Calculated properties

With r2SCAN + SOC, we obtain for C12H18MoS6 (space group P-1, No. 2) a valence spin splitting of 0.00 meV, a valence spin splitting coefficient α of 0.00 eV Å, a conduction spin splitting of 0.00 meV and a conduction spin splitting coefficient α of 0.00 eV Å.

With r2SCAN+rVV10, we obtain for PuBr2 (space group P-3m1, No. 164) a nearest neighbours (Pu–Br) of 2.95 Å.